Calculated properties

PBEsol gives neutral v_Y (6-fold site) in orthorhombic Y₃VO₇ (C222₁, #20) (supercell of 44 atoms) (remark: doubtful) a calculated largest Eg near the Fermi energy of 1.311 eV.
OFR2 gives Br substituting for Te (4-fold site) in Sc3Te4 (Pbam) (1 in 16) (remark: doubtful: it includes the strain energy of another functional's geometry) a substitution energy of -0.3 eV.